DFT results

A pair made of Be replacing Ga and Mn replacing Ga (Be_Ga–Mn_Ga) in wurtzite gallium(III) nitride [No. 186] (charge -1, spin 2, about Cs symmetry, nucleus: Ga with 4 N at 1.94 to 1.97 Å, 3.1 Å from the atom with the most spin, mean of 2 alike) was studied in PBEsol on HSE06 geometries, where its ⁶⁹Ga quadrupole coupling constant equals 5.43 MHz and its spin density integrated over the atom's Voronoi cell equals 0.012 electrons.